DFT results

formula & space group & functional & result \\
\hline
Hf$_3$Zn$_5$ & Cmcm, #63 & r²SCAN+rVV10 & net magnetization 0.00 μB/atom \\
F$_7$SnY & P2$_1$, #4 & r²SCAN0 & static dielectric constant ε$_0$ 6.0 \\
Mg$_4$P$_3$Rb & R$\bar{3}$m, #166 & strained cells' stresses (r²SCAN+rVV10) & longitudinal modulus used as AMSET input 86 GPa \\
CsCuHfSe3 & Cmcm & HSE & lattice thermal conductivity along the most conductive direction at room temperature from the Boltzmann transport equation with HSE06 2.03 W m⁻¹ K⁻¹ \\
N$_3$PSi & P2$_1$, #4 & Boltzmann equation in the hybrid HSE06 & coherence (tunnelling) conductivity normalised to total κ$_L$ at room temperature (HSE06 + BTE) 0.11 %; HSE06 anisotropy ratio (max/min) of the lattice thermal conductivity at room temperature 1.14; smallest eigenvalue of the HSE06 κ$_l$ tensor at room temperature 104.69 W m⁻¹ K⁻¹; mean phonon Γ/ω (HSE06, 300 K) 0.3 %; mean phonon thermal conductivity at room temperature from Boltzmann transport with the HSE06 hybrid functional 112.07 W m⁻¹ K⁻¹ \\
Dy2FeCo3 & R-3m & r²SCAN+DMFT at 600 K with a fixed double counting, paramagnetic, from the conductivity under 0.5 eV & plasma energy ħω_p from σ$_1$(ω) below 0.5 eV in dynamical mean-field theory 4.28 eV \\
Ag$_3$Ba$_2$Bi$_4$Mg & P$\bar{4}$m2, #115 & r²SCAN+rVV10 & calculated bandgap 0.00 eV \\
Cd$_6$Mg$_5$ & Cmmm, #65 & r²SCAN & ΔH$_f$ -0.07 eV per atom \\
InLaO$_4$Sr & Pca2$_1$, #29 & r²SCAN with the gap of HSE06, with independent particles & max. principal RI (λ = 450 nm) 2.03 \\
Ag$_{15}$Na$_2$Sr$_2$(11$\bar{2}$3) surface & R$\bar{3}$m, #166 & r²SCAN & E$_{surf}$ 0.79 J m-2 \\
C$_2$InZr$_3$ & P6$_3$/mmc, #194 & r²SCAN & spectral bandwidth of optical hyperbolicity 0.00 eV; metric chroma (C*) 4; color coordinate L* 75.2; a* -1; b* 4; lowest of the three principal plasma energies 1.87 eV \\
LuPd$_2$Si(111) surface & Pnma, #62 & r²SCAN & vacuum work function 3.98 eV \\